r²SCAN run on NbV2C in Cmcm finished: plasma frequency along the a axis = 4.2 eV, ħω_p,b = 3.9 eV, c-axis plasma frequency = 4.0 eV